Simulation summary

CuCm4O7 (C2/m) by r²SCAN shifted to the HSE06 gap => refractive index (589 nm, 61° from c) 2.14, n (λ = 589 nm, E at 18° to a) 2.32, refractive index along the b axis at 589 nm 2.61